Calculations on GaSF [P3m1, trigonal] with r2SCAN+D3(BJ) yield a unit-cell parameter a of 3.635 angstrom, a lattice parameter c of 5.015 angstrom, a crystal density of 3.495 g/cm^3, an average distance from each atom to its closest neighbor of 1.934 angstrom and an average spacing between adjacent layers of 5.015 angstrom.